DFT results

According to HSE, Al3AsSb2 (Cm) (on the lattice of Ga3AsSb2) has a density of states within about 0.2 eV of the Fermi energy of 0.332 states/eV per atom.